{"formula": "gaseous SiEt(NMe2)", "case": "name: (dimethylamido)(ethyl)silicon", "xc": "r2SCAN-D4//ωB97X-D3(BJ)", "remark": "not checked against measurements", "VIE [eV]": 7.57, "adiabatic ionization energy (AIE) [eV]": 7.19}
{"formula": "the aqueous reaction HF + SiF3(NH2) → SiF4 + NH3", "case": "undissociated molecules at 1 mol/L in pure water, no explicit solvent", "xc": "PBE0-D3(BJ)/SMD//B3LYP-D4", "remark": "checked against only a few measurements; the continuum hydrates HF too weakly", "G(products) − G(reactants) at 25 °C [kJ mol⁻¹]": -40.0}
{"formula": "one iridium atom on an unsupported hexagonal BN monolayer with a 21.8° tilt boundary of five- and seven-membered rings, with B-B bonds", "xc": "r2SCAN+rVV10", "remark": "not checked against measurements", "activation energy for passing through the sheet from above, starting from the landing site [eV]": 2.80, "E_a for penetration of the sheet from below, from the landing site [eV]": 2.80}
{"formula": "Sb atom dissolved interstitially in amorphous W2N", "case": "seeded in the largest open-volume sites and relaxed, site-averaged", "xc": "r2SCAN", "remark": "this method missed its lab check; a learned potential made the glass; other atoms move most in some hops; the glass settled further at some sites; single hops understate the barrier to diffusion", "lowest hopping barrier (single jump) [eV]": 2.62, "solution energy at the transition state of the lowest-barrier hop (bulk Sb reference) [eV]": 3.22}
{"formula": "amorphous multicomponent oxide with In, Ga and Zn cations in a mole ratio of 5:1:6", "case": "O atom (bonded to 1 In and 3 Zn; 3.25 Å from the defect) at an O vacancy (charge 0; the missing O was bonded to 2 In and 2 Zn; nearest metals In at 1.4 Å, Zn at 2.2 Å, Zn at 2.6 Å, Zn at 2.6 Å and In at 2.7 Å)", "xc": "LAK on r2SCAN geometries", "remark": "such values missed their lab check; a learned potential made the glass", "¹⁷O QCC (C_Q) [MHz]": 2.89}
{"formula": "gaseous AlCl(NHMe)", "case": "name: chloro(methylamido)aluminium", "xc": "binary-encounter-Bethe (BEB) theory on Hartree-Fock orbitals with an ωB97M-V threshold", "remark": "not checked against measurements", "total ionisation cross section σ_ion for 70 eV electrons [Å²]": 11.3, "total ionisation cross section σ_ion for 100 eV electrons [Å²]": 10.8, "total ionisation cross section σ_ion for 200 eV electrons [Å²]": 8.33, "total ionisation cross section σ_ion for 500 eV electrons [Å²]": 4.78, "total ionisation cross section σ_ion for 1000 eV electrons [Å²]": 2.87}
{"formula": "gas-phase ion-pair formation e⁻ + AlMe(iBu) → Al(iBu)⁺ + CH3⁻ + e⁻", "xc": "B2GP-PLYP-D3(BJ)//ωB97X-D3(BJ)", "remark": "not checked against measurements", "thermochemical threshold E_th(0 K) [eV]": 9.09}
{"formula": "polar orthorhombic (Pca21) Hf0.5Zr0.5O2 with Ca on 3.12% of the cation sites and compensating vacancies on 1.56% of the O sites", "case": "(111) film at +1% biaxial strain, one quasi-random Zr16Hf15CaO63 cell", "xc": "r2SCAN+rVV10", "volume per cation site [Å3]": 34.07, "mean polar off-site displacement of the anion sublattice from fluorite [Å]": 0.267, "average biaxial film stress σ_f (compressive negative) [GPa]": 3.6}
{"formula": "interstitial H in amorphous In-Ga-Zn oxide (In:Ga:Zn = 2:3:1)", "case": "174-atom sample no. 4, Fermi level at the conduction band minimum, against ½H2", "xc": "r2SCAN", "remark": "a learned potential made the glass; the activation energy is too high, to judge by measurements", "E_f + E_m (lowest formation energy, long-range migration barrier), q = +1 [eV]": 0.07}
{"formula": "amorphous HfO2 with 6.7 OH per nm²", "case": "reaction O-H* + Hf(NMe2)4 → O-Hf(NMe2)3* + HNMe2 (Hf(NMe2)4 = tetrakis(dimethylamido)hafnium) at a full inhibitor layer of methoxytrimethylsilane (bound by SiMe3(OMe) + H* → SiC3H9* + CH4O; 2.5 per nm²), 1.19 nm² cell", "xc": "r2SCAN+rVV10", "remark": "a surface atom is drawn up, over an unknown barrier; one patch of a glass that a learned potential made", "Bader partial charge on the reacting O atom in the transition-state structure [e]": -1.32, "Bader partial charge on the reacting H atom in the transition-state structure [e]": 0.58, "Bader partial charge on the reacting Hf atom in the transition-state structure [e]": 2.47, "Bader partial charge on the reacting N atom in the transition-state structure [e]": -1.23}
{"formula": "loss of one H atom from adsorbed N(CH3)2 to the surface, forming CH3NCH2* and H*, on Al-terminated RuAl(100)", "xc": "RPBE//rev-vdW-DF2", "remark": "not checked against measurements", "reaction energy with each species adsorbed separately [eV]": 0.45}
{"formula": "amorphous-phase AlN", "case": "one Ar atom", "xc": "rev-vdW-DF2 on r2SCAN+rVV10 geometries", "remark": "not checked against measurements; a learned potential made the glass; in some cells a lower path may be missing, or one of the path's saddles is unconfirmed, so the barrier may be too low", "median activation energy of permeability for 5 model cells (peak of the lowest-barrier path across the glass, gas-phase reference) [eV]": 7.36}
{"formula": "anti-Th3P4-type La4Sb3", "case": "at the r2SCAN equilibrium geometry", "xc": "HSE06 + Boltzmann transport with a constant mean free path", "remark": "not checked against measurements; without dispersion, so weakly bound layers or chains may lie too far apart", "[ρ(B) − ρ(0)]/ρ(0) (orbital, B ⊥ J, mean of three axes, Bλ = 100 T nm) [%]": 2.3, "[ρ(B) − ρ(0)]/ρ(0) (orbital, B ⊥ J, mean of three axes, Bλ = 1000 T nm) [%]": 57, "longitudinal Lorentz-force magnetoresistance Δρ/ρ_0 (three-axis mean, B × mean free path = 100 T nm) [%]": 1.4, "longitudinal Lorentz-force magnetoresistance Δρ/ρ_0 (three-axis mean, B × mean free path = 1000 T nm) [%]": 13}
{"formula": "clean Rh(111)", "case": "etch step HBr(g) → Br (on 3 Rh) + H (on 3 Rh) (HBr breaking its H-Br bond), 0.99 nm^2 surface supercell", "xc": "RPBE//r2SCAN+rVV10", "remark": "not checked against measurements; its electronic state is in doubt; r2SCAN+rVV10's magnetism here may be an artefact", "energy of the product relative to the separated reactants [eV]": -1.47}
{"formula": "amorphous ZrO2 between TiN(001) electrodes with 5.2 more O per nm²", "case": "O atom (bonded to 1 Ti at 1.77 Å and 1 Zr at 2.01 Å with an angle of 137°; 2.0 Å into the amorphous ZrO2 from the electrode's outer plane) in a stack", "xc": "PBEsol ΔSCF on r2SCAN geometries", "remark": "atoms' shifts narrowly missed their lab check; one small model of the interface; the oxide's binding energies are probably too high", "oxygen 1s photoelectron binding energy E_b below the Fermi level, calibrated to one experimental reference line [eV]": 529.81}
{"formula": "beta-N4Si3", "case": "Cr-on-Si substitution, charge -1, spin 3/2, about Cs symmetry, nucleus: Si with 4 N at 1.68 to 1.76 Å, 3.0 Å from the atom with the most spin, mean of 2 alike", "xc": "r2SCAN on HSE06 geometries", "remark": "the isotropic part lacks core polarization", "²⁹Si a_iso [MHz]": -4.31, "²⁹Si anisotropic HFCC A_aniso (A∥ = A_iso + 2A_aniso) [MHz]": -0.76}
{"formula": "α-Al2O3", "case": "O vacancy defect complexed with a Cl-on-O substitution, q = +1", "xc": "r2SCAN", "Bader charge of one Al atom 1.3 Å from the defect center [e]": 1.18, "Bader charge of one O atom 2.2 Å from the defect center [e]": -1.69, "Bader charge of one O atom 2.3 Å from the defect center [e]": -1.69, "Bader charge of one O atom 2.4 Å from the defect center [e]": -1.67, "average net Bader charge of 3 aluminum atoms at a distance of 2.5 Å from the defect centre [e]": 2.47, "Bader charge of one Al atom 3.0 Å from the defect center [e]": 2.39}
{"formula": "N on O's site in amorphous In-Ga oxide (In:Ga = 1:2)", "case": "at an O site originally bonded to Ga at 1.85 Å, In at 2.12 Å, In at 2.19 Å, Ga at 2.21 Å, Fermi level at the conduction band minimum, against ½N2 and ½O2", "xc": "HSE06 (relaxed in HSE06)", "remark": "a learned potential made the glass; not checked against measurements, and a related check on crystals missed; one site in one model; a lower form of another sort isn't counted", "E_form, charge state 0 [eV]": 5.69}
{"formula": "diamond cubic Si", "sg": "Fd-3m", "case": "Ti migration by the interstitial mechanism, path: the lowest for long-range travel, charge 0", "xc": "PBEsol", "remark": "an unconfirmed saddle; the same calculation in r2SCAN missed its lab check", "lowest principal value of the elastic dipole difference, saddle point minus orientation-averaged ground state (positive = expansive) [eV]": 0.2, "intermediate principal value of the saddle-point elastic dipole tensor relative to the orientation-averaged ground state (positive = expansive) [eV]": 3.8, "maximum eigenvalue of the elastic dipole difference P_saddle − ⟨P_gs⟩, with ⟨ ⟩ the average over orientations (positive = expansive) [eV]": 13.9}
{"formula": "monoclinic ZrO2", "sg": "P21/c", "case": "C on O's site next to C on O's site, in its lowest form at each charge", "xc": "HSE06", "remark": "the supercell may bias an open shell's anisotropy; not checked against measurements", "change in charged-state formation energy at E_F = VBM, q = +1, hydrostatic ΔV/V = -1.5% [meV]": 36, "E_form(ε_biax = -2%) − E_form(ε_biax = 0), (001) plane, q = +1, E_F = E_V [meV]": 86, "E_form(ε_biax = +2%) − E_form(ε_biax = 0), (001) plane, q = +1, E_F = E_V [meV]": -142, "formation energy change ΔE_form at the VBM for defect charge +1 (uniaxial stress ∥ [100], -1% strain) [meV]": 32, "formation energy change ΔE_form at the VBM for defect charge +1 (uniaxial stress ∥ [100], +1% strain) [meV]": -39}
{"formula": "SiHOCH(CH2N(CH3)2)(CH3)* → dmap* + SiH* on Cu(111)", "case": "dmap: 1-dimethylamino-2-propoxide", "xc": "r2SCAN+rVV10//rev-vdW-DF2", "remark": "the same calculation in rev-vdW-DF2 missed its lab check", "reaction barrier measured from the adsorbed reactant [eV]": 1.05}
{"formula": "(0001)-oriented wurtzite AlN between short-circuited titanium-terminated TiC(111) electrodes", "case": "8 cation planes thick, rock-salt TiC strained to fit the film, abrupt single-domain model, at the interface that the polarization points away from", "xc": "r2SCAN+rVV10", "remark": "not checked against measurements", "distance between the film's outermost cation plane and the first electrode plane [Å]": 2.62, "first-layer buckling of the electrode [Å]": 0.00, "Bader charge summed over the near half of the electrode, per interface area [e/nm²]": 5.62, "average net charge on the film's outermost nitrogen atoms from Bader analysis [e]": -2.27, "maximum protrusion of film nitrogen beyond the film's outermost cations [Å]": 0.59}
{"formula": "gaseous HNEtMe", "case": "name: ethylmethylamine", "xc": "r2SCAN-D4//ωB97X-D3(BJ)", "remark": "this method's mean absolute error is over its lab check's limit", "VIE [eV]": 8.54}
{"formula": "Al(Hf) substitutional point defect at the 180° domain wall with (100) wall plane in FE orthorhombic Pca2_1 Hf0.5Zr0.5O2", "case": "with the tetragonal pattern reversed and the polar layers in register, cations ordered in planes that alternate along c, charge -1, defect at (0, 0, 0) of the non-polar parent's cell, one defect per 51 Å² of wall", "xc": "LDA on r2SCAN+rVV10 geometries", "remark": "not checked against measurements; uncorrected for its images' field, which can attract the wall", "magnitude of ΔE between the domains on either side of the wall [eV]": 0.001}